Calculated properties

HISS predicts that hydrogen interstitial close to the amorphous ZrO2/amorphous Al2O3 interface (4.7 Å from interface 2 in a-Al2O3, bonded to 1 O for q = +1 and to 2 Al for q = -1) (remark: one site in one model; a metastable level in HSE06; the same calculation in HSE06 missed its lab check) has a transition level above valence band of amorphous ZrO2 (0/-1) of 2.76 eV.